DFT results

Crystal, Method, Remark, Result
a-Ge19Te43S38, r²SCAN+rVV10, a learned potential made the glass; the alloy has partly unmixed, ⟨Z*⟩ of Ge 2.74 e; ⟨Z*⟩ of S -1.61 e; ⟨Z*⟩ of Te 0.21 e
amorphous As34In9Se57, r²SCAN with HSE06's shift, a learned potential made the glass, RI at 1550 nm 2.894
a-Ge8Sb22S70, r²SCAN+rVV10, a learned potential made the glass; its conductivities tend to be high, amorphous limit of thermal conductivity (Cahill–Pohl) at 300 K 0.31 W/mK; high-T Cahill-Watson-Pohl minimum thermal conductivity 0.32 W/mK; longitudinal sound velocity vl 2.49 km/s; shear sound velocity 1.34 km/s
a-Ag5Sb32Se63, r²SCAN+rVV10, a learned potential made the glass; this method failed its lab check; its conductivities tend to be low, vibrational thermal conductivity at 600 K in the Allen–Feldman model 0.176 W/mK